Simulation summary

According to r2SCAN, the neutral point defect Co_Sc in ScCoBN (space group No. 129) (calculated in a cell of 32 atoms) has a DOS near E_F (about ±0.4 eV) of 0.391 states/eV per atom, a spin polarization near E_F of -37.92 % and a maximum local spin moment of 2.159 μ_B.
According to PBEsol, ScIrCoIn (space group F-43m) has a bulk modulus of 172 GPa.
At the PBEsol level, a (11-20) slab of KGdS₂ (space group No. 166) (t_film = 8.1 Å) shows a maximum local spin moment of 6.784 μ_B.
At the r2SCAN+D3(BJ)-ATM level, Li substituting for Hg in HgSe (space group P42/mnm) (1 in 16) shows a theoretical energy gap between occupied and unoccupied states of 0.000 eV.
At the r2SCAN level, YZr₃C₂S₂ (space group No. 156) shows an a-axis lattice constant of 3.481 angstrom, a unit cell dimension c of 12.42 angstrom, a mass density of 5.741 g cm⁻³, an average nearest-neighbor distance ⟨d_NN⟩ of 2.443 angstrom and a minimum nearest-neighbour distance of 2.319 angstrom.
At the LDA level, the point defect Au_Zn in Ti₂ZnSb₃ (space group No. 115) (substitution level 1/4) shows a DOS near E_F (about ±0.4 eV) of 0.671 states/eV per atom.
At the PBEsol level, Sb₄SiS₈ (space group No. 216) shows a cell volume per atom of 25.2 Å3/atom.
At the LDA level, the neutral point defect Cs_Rb in ordered Cs₀.₅Rb₀.₅H (space group No. 65) (biaxially strained by +1.2% in the (110) plane, supercell of 32 atoms, pure-element chemical potentials) shows a formation enthalpy of -0.18 eV.
At the HISS level, a (100) slab of GaB₄As₅ (space group No. 44) (t_film = 5.2 Å) shows a valence band maximum below the vacuum level of 6.04 eV.
At the r2SCAN level, Ni substituting for Cu in Sc2Rh5CuB2 (space group P4/mbm) (1 in 4) shows an a-axis lattice constant of 9.221 angstrom, a unit cell dimension c of 3.041 angstrom, a mean dopant-site bond length (CN = 8) of 2.551 angstrom and a ΔV/V (per-atom volumes) of -0.118 %.
According to v2-sregTM, a (11-20) slab of YSc₂N (space group No. 166) (t_film = 9.7 Å) has a DOS near E_F (about ±0.2 eV) of 1.088 states/eV per atom.
At the TASK level, Sr2CaP4 (space group Fdd2) shows a conduction-band effective mass of 0.86 m0.
At the r2SCAN level, the neutral point defect V_Ru (site 2 of 3) in Ti₂Ru₃Ir₃Al₄ (space group No. 44) (calculated in a cell of 24 atoms) shows a DOS near E_F (about ±0.4 eV) of 0.225 states/eV per atom.
At the r2SCAN level, a (001) slab of MgZn₂ (space group No. 15) (t_film = 12.1 Å) shows a WF of 3.80 eV.
At the r2SCAN level, a (100) slab of Ti₂Cu₃Al (space group No. 65) (t_film = 8.3 Å) (remark: doubtful) shows a WF of 4.31 eV.
According to HSE06, the neutral point defect Hᵢ in Cu₂HgO₄ (space group No. 141) (calculated in a cell of 28 atoms) has a theoretical largest energy gap near the Fermi level of 1.859 eV and a theoretical energy gap between occupied and unoccupied states of 0.000 eV.